Computed values

Calculations on AlIn₃P₃Sb [R3m] (+2.25% shear strain between [0001] and [11-20]) with DFT (PBEsol) yield a lowest optical phonon frequency at Γ (imaginary shown as negative) of 31.06 cm-1.